IrNiSr2O6 [C2/m, #12] by r2SCAN+U => formation energy -2.01 eV per atom